the Bethe-Salpeter equation (on r2SCAN's bands) gives Ca4Ge4O11 (P1) a binding energy of the lowest singlet exciton by the Bethe-Salpeter equation of 0.443 eV, a height of the lowest singlet exciton above the lowest triplet of 205.6 meV, a best-polarised oscillator strength of the first bright exciton of 3.9 per nm³, a total oscillator strength of the first bright exciton of 1.29 per nm³, a separation of the lowest singlet from the first that isn't dark of 0.000 meV and a height of the first bright exciton above the lowest singlet of 0.000 meV. the Bethe-Salpeter equation (on r2SCAN's bands) predicts that Y6WO12 (R-3) has a binding energy of the lowest singlet exciton by the Bethe-Salpeter equation of 1.125 eV, a height of the lowest singlet exciton above the lowest triplet of 225.7 meV, a best-polarised oscillator strength of the first bright exciton of 0.2 per nm³, a total oscillator strength of the first bright exciton of 0.12 per nm³, a separation of the lowest singlet from the first that isn't dark of 307 meV and a height of the first bright exciton above the lowest singlet of 401 meV. the Bethe-Salpeter equation (on r2SCAN's bands) predicts that Ba4SrO5 (I4/m) has a binding energy of the lowest singlet exciton by the Bethe-Salpeter equation of 0.361 eV, a height of the lowest singlet exciton above the lowest triplet of 7.4 meV, a best-polarised oscillator strength of the first bright exciton of 0.3 per nm³, a total oscillator strength of the first bright exciton of 0.22 per nm³ and a height of the first bright exciton above the lowest singlet of 101 meV. the Bethe-Salpeter equation (on r2SCAN's bands) predicts that ZnGeTeO6 (P312) has a binding energy of the lowest singlet exciton by the Bethe-Salpeter equation of 0.283 eV, a best-polarised oscillator strength of the first bright exciton of 0.7 per nm³, a total oscillator strength of the first bright exciton of 0.233 per nm³, a separation of the lowest singlet from the first that isn't dark of 0.000 meV and a height of the first bright exciton above the lowest singlet of 0.000 meV. the Bethe-Salpeter equation (on r2SCAN's bands) predicts that Au3Ta7O19 (P63/m) has a binding energy of the lowest singlet exciton by the Bethe-Salpeter equation of 0.228 eV and a separation of the lowest singlet from the first that isn't dark of 0.000 meV. the Bethe-Salpeter equation (on r2SCAN's bands) predicts that KNOF2 (Pnma) has a binding energy of the lowest singlet exciton by the Bethe-Salpeter equation of 3.520 eV, a height of the lowest singlet exciton above the lowest triplet of 1431.7 meV, a best-polarised oscillator strength of the first bright exciton of 0.5 per nm³, a total oscillator strength of the first bright exciton of 0.17 per nm³, a separation of the lowest singlet from the first that isn't dark of 17 meV and a height of the first bright exciton above the lowest singlet of 17 meV. the Bethe-Salpeter equation (on r2SCAN's bands) gives double perovskite barium indium tantalate a binding energy of the lowest singlet exciton by the Bethe-Salpeter equation of 1.116 eV, a height of the lowest singlet exciton above the lowest triplet of 251.0 meV, a best-polarised oscillator strength of the first bright exciton of 4.4 per nm³, a total oscillator strength of the first bright exciton of 4.376 per nm³, a separation of the lowest singlet from the first that isn't dark of 452 meV and a height of the first bright exciton above the lowest singlet of 452 meV. the Bethe-Salpeter equation (on r2SCAN's bands) predicts that Cs3BiO3 (P213) has a binding energy of the lowest singlet exciton by the Bethe-Salpeter equation of 1.233 eV, a height of the lowest singlet exciton above the lowest triplet of 571.1 meV, a separation of the lowest singlet from the first that isn't dark of 6 meV and a height of the first bright exciton above the lowest singlet of 6 meV. the Bethe-Salpeter equation (on r2SCAN's bands) gives Mg2RuH6 (Fm-3m) a binding energy of the lowest singlet exciton by the Bethe-Salpeter equation of 0.629 eV and a separation of the lowest singlet from the first that isn't dark of 629 meV. the Bethe-Salpeter equation (on r2SCAN's bands) gives TaSb3O8 (Pc) a binding energy of the lowest singlet exciton by the Bethe-Salpeter equation of 0.273 eV, a height of the lowest singlet exciton above the lowest triplet of 52.2 meV, a best-polarised oscillator strength of the first bright exciton of 0.4 per nm³, a total oscillator strength of the first bright exciton of 0.14 per nm³, a separation of the lowest singlet from the first that isn't dark of 0.000 meV and a height of the first bright exciton above the lowest singlet of 0.000 meV. the Bethe-Salpeter equation (on r2SCAN's bands) gives zircon scandium vanadate a binding energy of the lowest singlet exciton by the Bethe-Salpeter equation of 0.743 eV, a height of the lowest singlet exciton above the lowest triplet of 365.9 meV, a best-polarised oscillator strength of the first bright exciton of 5.09 per nm³, a total oscillator strength of the first bright exciton of 1.70 per nm³, a separation of the lowest singlet from the first that isn't dark of 319 meV and a height of the first bright exciton above the lowest singlet of 319 meV. the Bethe-Salpeter equation (on r2SCAN's bands) predicts that gamma-magnesium hydride (Pbcn) has a binding energy of the lowest singlet exciton by the Bethe-Salpeter equation of 0.397 eV, a height of the lowest singlet exciton above the lowest triplet of 123.3 meV, a separation of the lowest singlet from the first that isn't dark of 229 meV and a height of the first bright exciton above the lowest singlet of 229 meV. the Bethe-Salpeter equation (on r2SCAN's bands) predicts that cubic double perovskite strontium aluminum tantalate has a binding energy of the lowest singlet exciton by the Bethe-Salpeter equation of 0.903 eV, a height of the first bright exciton above the lowest singlet of 760 meV, a separation of the lowest singlet from the first that isn't dark of 760 meV, a total oscillator strength of the first bright exciton of 4.33 per nm³, a best-polarised oscillator strength of the first bright exciton of 4.3 per nm³ and a height of the lowest singlet exciton above the lowest triplet of 234.7 meV. the Bethe-Salpeter equation (on r2SCAN's bands) gives Sm(OH)2Cl (Pnma) a binding energy of the lowest singlet exciton by the Bethe-Salpeter equation of 0.726 eV, a height of the lowest singlet exciton above the lowest triplet of 49.7 meV, a separation of the lowest singlet from the first that isn't dark of 432 meV and a height of the first bright exciton above the lowest singlet of 432 meV. the Bethe-Salpeter equation (on r2SCAN's bands) predicts that BaGa12O19 (P63/mmc) has a binding energy of the lowest singlet exciton by the Bethe-Salpeter equation of 0.227 eV and a separation of the lowest singlet from the first that isn't dark of 63 meV. the Bethe-Salpeter equation (on r2SCAN's bands) gives NdBrF2 (P21/m) (gap: G0W0) a binding energy of the lowest singlet exciton by the Bethe-Salpeter equation of 0.869 eV, a height of the first bright exciton above the lowest singlet of 314 meV, a separation of the lowest singlet from the first that isn't dark of 314 meV, a total oscillator strength of the first bright exciton of 0.64 per nm³, a best-polarised oscillator strength of the first bright exciton of 1.9 per nm³ and a height of the lowest singlet exciton above the lowest triplet of 131.9 meV. the Bethe-Salpeter equation (on r2SCAN's bands) gives praseodymium indate perovskite a binding energy of the lowest singlet exciton by the Bethe-Salpeter equation of 0.239 eV, a height of the lowest singlet exciton above the lowest triplet of 23.1 meV and a separation of the lowest singlet from the first that isn't dark of 239 meV. the Bethe-Salpeter equation (on r2SCAN's bands) predicts that Pr2O2S (P-3m1) has a binding energy of the lowest singlet exciton by the Bethe-Salpeter equation of 0.422 eV, a height of the lowest singlet exciton above the lowest triplet of 93.3 meV, a best-polarised oscillator strength of the first bright exciton of 0.4 per nm³, a total oscillator strength of the first bright exciton of 0.29 per nm³, a separation of the lowest singlet from the first that isn't dark of 0.000 meV and a height of the first bright exciton above the lowest singlet of 0.000 meV. the Bethe-Salpeter equation (on r2SCAN's bands) predicts that Rb2Te3 (Pnma) has a binding energy of the lowest singlet exciton by the Bethe-Salpeter equation of 0.378 eV, a height of the lowest singlet exciton above the lowest triplet of 169.0 meV and a separation of the lowest singlet from the first that isn't dark of 161 meV. the Bethe-Salpeter equation (on r2SCAN's bands) gives n = 2 Ruddlesden–Popper Sr3Ti2O7 a binding energy of the lowest singlet exciton by the Bethe-Salpeter equation of 0.330 eV, a height of the lowest singlet exciton above the lowest triplet of 11.1 meV, a best-polarised oscillator strength of the first bright exciton of 0.5 per nm³, a total oscillator strength of the first bright exciton of 0.34 per nm³, a separation of the lowest singlet from the first that isn't dark of 2 meV and a height of the first bright exciton above the lowest singlet of 2 meV. the Bethe-Salpeter equation (on r2SCAN's bands) gives Ag3Ta7O19 (P63/m) a binding energy of the lowest singlet exciton by the Bethe-Salpeter equation of 0.294 eV, a height of the lowest singlet exciton above the lowest triplet of 11.4 meV, a separation of the lowest singlet from the first that isn't dark of 0.000 meV and a height of the first bright exciton above the lowest singlet of 212 meV. the Bethe-Salpeter equation (on r2SCAN's bands) gives K2AuBi (Cmcm) (gap: HSE06) a binding energy of the lowest singlet exciton by the Bethe-Salpeter equation of 0.113 eV and a separation of the lowest singlet from the first that isn't dark of 0.000 meV. the Bethe-Salpeter equation (on r2SCAN's bands) predicts that Ca2ZrO4 (Pbam) has a binding energy of the lowest singlet exciton by the Bethe-Salpeter equation of 0.812 eV, a height of the lowest singlet exciton above the lowest triplet of 36.9 meV, a separation of the lowest singlet from the first that isn't dark of 312 meV and a height of the first bright exciton above the lowest singlet of 346 meV. the Bethe-Salpeter equation (on r2SCAN's bands) gives Sr2H2Te (P-3m1) a binding energy of the lowest singlet exciton by the Bethe-Salpeter equation of 0.370 eV, a height of the lowest singlet exciton above the lowest triplet of 47.5 meV, a best-polarised oscillator strength of the first bright exciton of 0.5 per nm³, a total oscillator strength of the first bright exciton of 0.32 per nm³, a separation of the lowest singlet from the first that isn't dark of 0.000 meV and a height of the first bright exciton above the lowest singlet of 0.000 meV.